Within mBEEF, MoRu3Cu2 in P4/mmm, #123 is found to have a volume of 13.1 Å³ per atom.
Within HSE12s, MgIn2SnN4 in I-42m, #121 is found to have an elastic constant C13 of 124.2 GPa, an elastic constant C33 of 193.2 GPa, an elastic constant C44 of 102.1 GPa, a Poisson's ratio (Hill average) of 0.304, a longitudinal speed of sound in a polycrystal of 6.169 km/s and a transverse speed of sound in a polycrystal of 3.273 km/s.
Within N12, YZr3Al8 in P3m1 is found to have an energy of formation of -0.55 eV per atom.
Within r²SCAN, CuAl3Ga2O8 in Imm2, #44 is found to have a mean distance from Al to its 4 nearest neighbours of 1.879 Å.